DFT results

| formula | space group | functional | remark | surface energy [J m⁻²] |
|---|---|---|---|---|
| AgCdInS3 (100) surface | Cm | r²SCAN+rVV10 | may be polar | 0.66 |